Relaxed structures from a DFT study of In on Si's site at the C core of the Lomer edge dislocation in SiC (F-43m)

They can include metastable forms and reference structures, such as a clean host or a free molecule. Learned potentials proposed many of the starting structures, and made any amorphous part.

The defect in the dipole's cell (C280InSi279, charge -1), relaxed in r2SCAN:
560
Lattice="15.3561 -15.482 -1.5404 15.3562 15.482 1.5401 0 0 12.3218" pbc="T T T"
C 23.544 -3.822 -0.151
Si 15.325 -13.814 0
C 16.977 -12.722 0
C 13.929 -12.643 0
Si 15.751 -9.395 0
Si 18.831 -9.442 0
Si 12.739 -9.321 0
Si 9.729 -9.21 0
C 20.431 -8.358 0
C 14.277 -8.265 0
C 17.315 -8.304 0
C 8.187 -8.197 0
C 11.27 -8.209 0
Si 6.649 -5.164 0
Si 9.725 -5.164 0
Si 12.733 -5.074 0
Si 15.731 -4.989 0
Si 18.825 -4.946 0.001
Si 21.978 -4.895 -0.021
Si 25.109 -4.895 -0.021
C 8.187 -4.179 0
C 5.18 -4.061 0
C 11.195 -4.06 0
C 14.16 -3.907 0
C 17.208 -3.86 0
C 20.335 -3.789 0.002
C 26.753 -3.789 0.002
Si 7.038 -1.042 0
Si 9.336 -1.042 0
Si 4.183 -0.677 0
Si 12.192 -0.677 0
Si 1.136 -0.58 0
Si 15.239 -0.58 0
Si 18.334 -0.506 -0.001
Si 28.753 -0.506 -0.001
Si 21.484 -0.332 -0.004
Si 25.603 -0.332 -0.004
C 15.084 -14.898 1.541
Si 14.081 -11.559 1.542
Si 17.129 -11.629 1.541
C 18.763 -10.562 1.54
C 15.67 -10.486 1.541
C 12.679 -10.374 1.54
Si 8.187 -7.186 1.54
Si 11.272 -7.189 1.54
Si 14.288 -7.197 1.54
Si 17.329 -7.191 1.54
Si 20.441 -7.202 1.54
Si 23.543 -7.207 1.54
C 6.641 -6.178 1.54
C 9.734 -6.178 1.54
C 12.776 -6.12 1.54
C 15.786 -6.083 1.54
C 18.866 -6.076 1.54
C 21.988 -6.043 1.54
Si 8.187 -3.177 1.54
Si 5.254 -3.019 1.54
Si 11.12 -3.018 1.54
Si 14.029 -2.822 1.54
Si 17.07 -2.755 1.54
Si 20.202 -2.645 1.54
Si 26.885 -2.645 1.54
In 23.544 -2.396 1.54
C 6.773 -2.051 1.54
C 9.601 -2.051 1.54
C 3.939 -1.759 1.54
C 12.436 -1.758 1.54
C 15.442 -1.667 1.54
C 18.506 -1.602 1.54
C 28.581 -1.602 1.54
C 21.535 -1.352 1.54
C 25.552 -1.351 1.54
Si 6.24 1.435 1.54
Si 10.136 1.435 1.54
Si 3.055 1.6 1.54
Si 13.32 1.6 1.54
Si 16.406 1.668 1.54
Si 19.421 1.77 1.54
Si 27.666 1.77 1.54
Si 22.255 2.082 1.54
Si 24.833 2.082 1.54
C 8.187 2.407 1.54
C 4.785 2.654 1.54
C 11.59 2.654 1.54
C 14.754 2.76 1.54
C 17.802 2.839 1.54
C 20.699 3.048 1.54
C 26.389 3.049 1.54
C 23.544 3.323 1.54
Si 6.623 5.945 1.54
Si 9.752 5.945 1.54
Si 12.9 6.039 1.541
Si 15.98 6.087 1.54
Si 18.992 6.161 1.54
Si 22.002 6.271 1.54
C 8.187 7.104 1.539
C 11.3 7.124 1.54
C 14.416 7.177 1.54
C 17.454 7.217 1.54
C 20.461 7.273 1.54
Si 18.998 10.408 1.54
Si 12.906 10.536 1.541
Si 16 10.492 1.54
C 14.523 11.622 1.541
C 17.571 11.575 1.54
Si 15.322 -13.815 3.082
C 16.976 -12.722 3.081
C 13.928 -12.641 3.085
Si 15.751 -9.395 3.081
Si 18.831 -9.442 3.08
Si 12.739 -9.32 3.081
Si 9.729 -9.21 3.081
C 20.431 -8.358 3.081
C 14.277 -8.265 3.081
C 17.315 -8.304 3.081
C 8.187 -8.196 3.081
C 11.27 -8.208 3.081
Si 6.649 -5.164 3.08
Si 9.725 -5.164 3.08
Si 12.733 -5.073 3.081
Si 15.731 -4.989 3.081
Si 18.825 -4.946 3.08
Si 21.979 -4.895 3.101
Si 25.109 -4.895 3.102
C 8.187 -4.179 3.08
C 5.18 -4.061 3.08
C 11.195 -4.06 3.081
C 14.16 -3.907 3.08
C 17.208 -3.86 3.08
C 20.335 -3.789 3.078
C 26.752 -3.789 3.078
Si 7.038 -1.042 3.08
Si 9.336 -1.042 3.081
Si 4.183 -0.677 3.08
Si 12.192 -0.677 3.08
Si 1.136 -0.58 3.08
Si 15.239 -0.58 3.08
Si 18.334 -0.506 3.081
Si 28.753 -0.506 3.081
Si 21.485 -0.332 3.084
Si 25.603 -0.332 3.084
C 5.902 0.376 3.08
C 10.473 0.376 3.081
C 2.808 0.517 3.081
C 13.567 0.517 3.081
C 16.647 0.584 3.081
C 19.722 0.703 3.096
C 27.365 0.704 3.095
C 22.718 1.067 3.082
C 24.371 1.068 3.082
Si 8.188 3.577 3.081
Si 4.911 3.762 3.081
Si 11.464 3.761 3.081
Si 14.602 3.852 3.081
Si 17.651 3.922 3.082
Si 20.608 4.098 3.081
Si 26.48 4.098 3.081
Si 23.544 4.284 3.081
C 6.597 4.78 3.081
C 9.778 4.78 3.081
C 12.968 4.92 3.081
C 16.061 4.996 3.081
C 19.052 5.108 3.081
C 22.013 5.268 3.081
C 25.074 5.269 3.081
Si 11.291 8.28 3.08
Si 14.402 8.291 3.08
Si 17.443 8.285 3.08
Si 20.459 8.293 3.08
C 9.743 9.439 3.081
C 12.865 9.406 3.08
C 15.945 9.399 3.08
C 18.955 9.362 3.08
Si 14.661 12.727 3.08
Si 17.701 12.66 3.08
C 16.288 13.815 3.08
C 23.543 -3.821 3.23
C 15.072 -14.903 4.62
Si 14.08 -11.559 4.623
Si 17.127 -11.63 4.621
C 18.761 -10.563 4.621
C 15.669 -10.486 4.622
C 12.679 -10.373 4.622
Si 8.187 -7.185 4.621
Si 11.272 -7.188 4.621
Si 14.288 -7.196 4.621
Si 17.327 -7.191 4.621
Si 20.434 -7.213 4.627
Si 23.543 -7.216 4.626
C 6.641 -6.178 4.621
C 9.734 -6.178 4.621
C 12.777 -6.119 4.621
C 15.786 -6.083 4.621
C 18.865 -6.077 4.621
C 21.973 -6.064 4.634
Si 8.187 -3.177 4.621
Si 5.251 -3.018 4.621
Si 11.123 -3.018 4.621
Si 14.038 -2.822 4.62
Si 17.094 -2.757 4.619
Si 20.255 -2.667 4.615
Si 26.832 -2.667 4.615
Si 23.544 -2.579 4.631
C 6.772 -2.051 4.62
C 9.602 -2.051 4.621
C 3.933 -1.759 4.62
C 12.442 -1.759 4.62
C 15.458 -1.669 4.62
C 18.55 -1.607 4.619
C 28.537 -1.607 4.619
C 21.756 -1.477 4.614
C 25.331 -1.477 4.614
Si 6.239 1.435 4.621
Si 10.137 1.435 4.621
Si 3.053 1.599 4.621
Si 13.322 1.599 4.621
Si 16.409 1.667 4.622
Si 19.422 1.771 4.627
Si 27.666 1.772 4.627
Si 22.254 2.083 4.619
Si 24.834 2.084 4.62
C 8.187 2.407 4.621
C 4.784 2.654 4.621
C 11.591 2.654 4.621
C 14.756 2.76 4.621
C 17.803 2.84 4.625
C 20.699 3.05 4.623
C 26.389 3.051 4.623
C 23.544 3.323 4.622
Si 6.623 5.945 4.621
Si 9.752 5.945 4.621
Si 12.9 6.04 4.621
Si 15.98 6.087 4.621
Si 18.993 6.162 4.621
Si 22.002 6.272 4.621
C 8.187 7.104 4.622
C 11.3 7.124 4.621
C 14.416 7.177 4.621
C 17.454 7.217 4.621
C 20.461 7.273 4.621
Si 18.997 10.408 4.621
Si 12.906 10.536 4.62
Si 16 10.493 4.621
C 14.523 11.622 4.62
C 17.571 11.575 4.621
Si 15.316 -13.818 6.161
C 16.971 -12.725 6.16
C 13.92 -12.648 6.161
Si 15.751 -9.394 6.161
Si 18.828 -9.446 6.162
Si 12.738 -9.319 6.161
Si 9.729 -9.209 6.161
C 20.427 -8.365 6.164
C 14.277 -8.264 6.161
C 17.315 -8.304 6.161
C 8.187 -8.195 6.161
C 11.27 -8.208 6.161
Si 6.649 -5.163 6.161
Si 9.726 -5.163 6.161
Si 12.735 -5.073 6.161
Si 15.733 -4.989 6.161
Si 18.823 -4.949 6.16
Si 21.967 -4.888 6.162
Si 25.12 -4.888 6.163
C 8.187 -4.179 6.161
C 5.179 -4.061 6.161
C 11.196 -4.06 6.161
C 14.163 -3.907 6.161
C 17.214 -3.86 6.161
C 20.338 -3.793 6.16
C 26.749 -3.793 6.16
C 23.544 -3.698 6.186
Si 7.038 -1.042 6.161
Si 9.337 -1.041 6.161
Si 4.179 -0.678 6.161
Si 12.196 -0.677 6.161
Si 1.127 -0.582 6.161
Si 15.248 -0.582 6.161
Si 18.354 -0.514 6.16
Si 28.734 -0.514 6.16
Si 21.551 -0.37 6.156
Si 25.537 -0.37 6.156
C 5.9 0.375 6.161
C 10.475 0.375 6.161
C 2.802 0.515 6.161
C 13.572 0.515 6.161
C 16.659 0.579 6.161
C 19.754 0.679 6.161
C 27.334 0.679 6.161
C 22.724 1.067 6.16
C 24.364 1.067 6.16
Si 8.188 3.576 6.161
Si 4.91 3.76 6.161
Si 11.465 3.76 6.161
Si 14.604 3.852 6.161
Si 17.652 3.923 6.163
Si 20.609 4.099 6.162
Si 26.479 4.099 6.162
Si 23.544 4.285 6.162
C 6.597 4.779 6.161
C 9.778 4.779 6.161
C 12.969 4.919 6.161
C 16.062 4.996 6.162
C 19.053 5.109 6.162
C 22.014 5.269 6.162
C 25.074 5.27 6.162
Si 11.298 8.268 6.167
Si 14.404 8.29 6.161
Si 17.443 8.285 6.161
Si 20.459 8.294 6.161
C 9.758 9.418 6.175
C 12.865 9.404 6.161
C 15.945 9.399 6.161
C 18.954 9.362 6.161
Si 14.637 12.725 6.159
Si 17.692 12.66 6.161
C 16.272 13.813 6.16
C 15.072 -14.903 7.701
Si 14.079 -11.559 7.699
Si 17.126 -11.632 7.7
C 18.759 -10.566 7.701
C 15.668 -10.486 7.7
C 12.678 -10.373 7.7
Si 8.187 -7.185 7.701
Si 11.273 -7.188 7.701
Si 14.288 -7.196 7.701
Si 17.327 -7.192 7.701
Si 20.435 -7.21 7.701
Si 23.544 -7.214 7.701
C 6.641 -6.178 7.701
C 9.734 -6.177 7.701
C 12.777 -6.119 7.701
C 15.787 -6.082 7.701
C 18.867 -6.077 7.701
C 21.986 -6.046 7.701
Si 8.187 -3.176 7.701
Si 5.25 -3.018 7.701
Si 11.124 -3.018 7.701
Si 14.041 -2.821 7.701
Si 17.098 -2.758 7.701
Si 20.259 -2.669 7.701
Si 26.828 -2.669 7.701
Si 23.544 -2.546 7.701
C 6.771 -2.051 7.701
C 9.603 -2.051 7.701
C 3.931 -1.759 7.701
C 12.443 -1.759 7.701
C 15.462 -1.669 7.701
C 18.557 -1.61 7.701
C 28.53 -1.61 7.701
C 21.769 -1.48 7.701
C 25.318 -1.48 7.701
Si 6.237 1.434 7.701
Si 10.138 1.434 7.701
Si 3.05 1.598 7.701
Si 13.325 1.598 7.701
Si 16.415 1.663 7.701
Si 19.436 1.759 7.701
Si 27.651 1.759 7.701
Si 22.255 2.081 7.701
Si 24.833 2.081 7.701
C 8.187 2.406 7.701
C 4.782 2.653 7.701
C 11.593 2.653 7.701
C 14.76 2.757 7.701
C 17.811 2.833 7.701
C 20.701 3.048 7.701
C 26.387 3.049 7.701
C 23.544 3.32 7.701
Si 6.622 5.94 7.703
Si 9.753 5.94 7.703
Si 12.903 6.036 7.703
Si 15.98 6.088 7.701
Si 18.993 6.163 7.701
Si 22.002 6.273 7.701
C 8.187 7.099 7.704
C 11.304 7.117 7.705
C 14.416 7.177 7.701
C 17.454 7.217 7.701
C 20.461 7.274 7.701
Si 18.996 10.409 7.701
Si 12.908 10.533 7.7
Si 15.998 10.493 7.701
C 14.517 11.622 7.701
C 17.568 11.575 7.701
Si 15.322 -13.815 9.24
C 16.975 -12.723 9.241
C 13.928 -12.642 9.237
Si 15.75 -9.395 9.241
Si 18.828 -9.446 9.239
Si 12.738 -9.32 9.241
Si 9.729 -9.21 9.241
C 20.427 -8.365 9.237
C 14.277 -8.265 9.241
C 17.315 -8.305 9.241
C 8.187 -8.196 9.241
C 11.27 -8.208 9.241
Si 6.649 -5.163 9.242
Si 9.726 -5.163 9.242
Si 12.735 -5.073 9.241
Si 15.733 -4.989 9.241
Si 18.823 -4.949 9.242
Si 21.967 -4.888 9.239
Si 25.12 -4.888 9.239
C 8.187 -4.179 9.241
C 5.179 -4.061 9.241
C 11.196 -4.06 9.241
C 14.163 -3.907 9.241
C 17.213 -3.86 9.242
C 20.338 -3.793 9.242
C 26.749 -3.793 9.242
C 23.544 -3.698 9.215
Si 7.038 -1.042 9.241
Si 9.337 -1.041 9.242
Si 4.179 -0.678 9.241
Si 12.196 -0.677 9.241
Si 1.127 -0.582 9.242
Si 15.248 -0.582 9.242
Si 18.354 -0.514 9.242
Si 28.733 -0.514 9.242
Si 21.551 -0.37 9.246
Si 25.537 -0.37 9.246
C 5.9 0.375 9.241
C 10.475 0.376 9.242
C 2.802 0.515 9.242
C 13.573 0.515 9.241
C 16.659 0.579 9.241
C 19.754 0.679 9.241
C 27.333 0.679 9.241
C 22.724 1.067 9.242
C 24.364 1.068 9.242
Si 8.188 3.574 9.241
Si 4.908 3.759 9.241
Si 11.466 3.758 9.241
Si 14.606 3.85 9.241
Si 17.652 3.922 9.239
Si 20.609 4.099 9.24
Si 26.479 4.099 9.24
Si 23.544 4.285 9.24
C 6.596 4.776 9.241
C 9.779 4.776 9.241
C 12.972 4.916 9.241
C 16.063 4.995 9.24
C 19.053 5.109 9.24
C 22.014 5.269 9.24
C 25.074 5.269 9.24
Si 11.296 8.272 9.241
Si 14.404 8.289 9.241
Si 17.443 8.286 9.241
Si 20.458 8.294 9.241
C 9.745 9.436 9.241
C 12.864 9.405 9.241
C 15.944 9.399 9.241
C 18.954 9.363 9.241
Si 14.633 12.724 9.241
Si 17.69 12.66 9.241
C 16.269 13.813 9.241
C 15.084 -14.898 10.781
Si 14.081 -11.559 10.78
Si 17.128 -11.63 10.781
C 18.762 -10.562 10.782
C 15.67 -10.486 10.781
C 12.679 -10.374 10.781
Si 8.187 -7.186 10.782
Si 11.272 -7.189 10.781
Si 14.288 -7.197 10.781
Si 17.327 -7.192 10.781
Si 20.433 -7.214 10.775
Si 23.544 -7.216 10.776
C 6.641 -6.178 10.781
C 9.734 -6.178 10.781
C 12.776 -6.12 10.781
C 15.786 -6.083 10.781
C 18.865 -6.078 10.781
C 21.974 -6.064 10.768
Si 8.187 -3.177 10.782
Si 5.251 -3.018 10.782
Si 11.123 -3.018 10.782
Si 14.038 -2.821 10.782
Si 17.094 -2.757 10.783
Si 20.255 -2.667 10.786
Si 26.832 -2.667 10.786
Si 23.544 -2.58 10.772
C 6.772 -2.051 10.781
C 9.602 -2.051 10.782
C 3.933 -1.759 10.782
C 12.442 -1.759 10.782
C 15.458 -1.669 10.782
C 18.55 -1.607 10.783
C 28.537 -1.607 10.783
C 21.756 -1.477 10.788
C 25.332 -1.477 10.788
Si 6.238 1.434 10.782
Si 10.137 1.435 10.782
Si 3.053 1.599 10.782
Si 13.322 1.599 10.781
Si 16.41 1.666 10.78
Si 19.422 1.771 10.775
Si 27.666 1.772 10.775
Si 22.254 2.083 10.782
Si 24.834 2.084 10.782
C 8.187 2.406 10.782
C 4.783 2.653 10.782
C 11.592 2.653 10.782
C 14.756 2.759 10.781
C 17.803 2.84 10.777
C 20.699 3.05 10.779
C 26.389 3.051 10.779
C 23.544 3.322 10.78
Si 6.622 5.94 10.78
Si 9.753 5.94 10.78
Si 12.903 6.035 10.78
Si 15.981 6.086 10.781
Si 18.993 6.161 10.781
Si 22.002 6.272 10.781
C 8.187 7.099 10.779
C 11.304 7.117 10.778
C 14.416 7.177 10.781
C 17.454 7.217 10.781
C 20.461 7.273 10.781
Si 18.996 10.409 10.782
Si 12.908 10.533 10.783
Si 15.998 10.493 10.782
C 14.518 11.622 10.782
C 17.568 11.575 10.782
C 5.902 0.376 12.322
C 10.473 0.376 12.322
C 2.808 0.517 12.322
C 13.567 0.517 12.322
C 16.647 0.584 12.321
C 19.722 0.703 12.307
C 27.366 0.704 12.307
C 22.718 1.067 12.32
C 24.371 1.068 12.32
Si 8.188 3.576 12.322
Si 4.91 3.761 12.322
Si 11.465 3.76 12.322
Si 14.603 3.852 12.322
Si 17.651 3.922 12.32
Si 20.608 4.098 12.321
Si 26.48 4.098 12.321
Si 23.544 4.284 12.321
C 6.597 4.779 12.322
C 9.778 4.779 12.322
C 12.969 4.92 12.322
C 16.062 4.995 12.321
C 19.052 5.108 12.321
C 22.013 5.268 12.321
C 25.074 5.269 12.321
Si 11.298 8.268 12.315
Si 14.404 8.29 12.322
Si 17.443 8.285 12.322
Si 20.459 8.293 12.322
C 9.757 9.418 12.308
C 12.866 9.404 12.321
C 15.945 9.398 12.321
C 18.954 9.362 12.321
Si 14.637 12.725 12.323
Si 17.692 12.66 12.322
C 16.272 13.813 12.322
